Calculated properties

| formula | system | theory | remark | electron collisional ionisation rate coefficient in a Maxwellian plasma with kT_e = 2 eV [m³/s] | electron collisional ionisation rate coefficient in a Maxwellian plasma with kT_e = 3 eV [m³/s] | electron collisional ionisation rate coefficient in a Maxwellian plasma with kT_e = 5 eV [m³/s] | electron collisional ionisation rate coefficient in a Maxwellian plasma with kT_e = 10 eV [m³/s] |
|---|---|---|---|---|---|---|---|
| gaseous Mo(EtCp)(CO)2 | name: dicarbonyl(ethylcyclopentadienyl)molybdenum | binary-encounter-Bethe (BEB) theory on Hartree-Fock orbitals with an ωB97M-V threshold | not checked against measurements; its ionization threshold is unsure; Hartree-Fock's electronic state may differ from DFT's | 1.3e-15 | 7.3e-15 | 3.9e-14 | 1.8e-13 |